TaVC in P3m1
functional: SevenNet-0 (machine-learned potential)
formation energy: -0.52 eV/atom